{"compound": "wurtzite AlN", "space_group": "P63mc", "system": "Ti on Al's site, charge -1, spin 1, about C3v symmetry, nucleus: Al with 4 N at 1.85 to 1.92 Å, 2.93 Å from the atom with the most spin, mean of 3 alike", "method": "DFT-HSE06", "remark": "the isotropic part lacks core polarization", "principal ²⁷Al hyperfine value (smallest in size) [MHz]": 6.33, "principal ²⁷Al hyperfine value (middle in size) [MHz]": 7.00, "principal ²⁷Al hyperfine value (largest in size) [MHz]": 7.77}